Simulation summary

Crystal	Space group	Functional	Remark	Magnetic moment per atom [μ_B/atom]	experiment
AlAu2Mn3	Fd-3m, #227	GGA-PBE	-	1.96	-
B2CrO6Sr	P-1, #2	PBE+U	-	0.20	-
CCrNTi	R3m, #160	GGA-PBEsol	not the ground state	0.39	-
Ni (nickel)	-	GGA-PBEsol	-	0.62	saturation moment per atom = 0.6 μB (fcc)